Simulation summary

PBEsol gives δ-Al₃Ni₂ an average volume per atom of 13.5 Å³/atom.